lead zinc oxide PbZn7O8 [P3m1, No. 156]; r2SCAN+rVV10 (remark: doubtful: it includes the strain energy of another functional's geometry); energy of formation: -1.58 eV per atom
HgIn4As4S [R3m, No. 160]; PET-OMAD-S (machine-learned potential) (remark: without LO-TO splitting); top optical phonon: 299 cm⁻¹